Simulation summary

Within r²SCAN+rVV10, hexagonal Ac1 Br3 (P6_3/m) (600 K) is found to have a κ_ph ∥ a of 0.71 W/(m·K), a b-axis lattice thermal conductivity of 0.71 W/(m·K) and a LTC along the c-axis of 1.2 W/(m·K).
tetragonal Al8 Co1 O16 Zn3 (P-4m2) was studied in r²SCAN+U, where its average frequency weighted by the Zn partial VDOS equals 206 cm⁻¹, its average frequency weighted by the Co partial VDOS equals 232 cm⁻¹, its average frequency weighted by the Al partial VDOS equals 430 cm⁻¹ and its average frequency weighted by the O partial VDOS equals 523 cm⁻¹.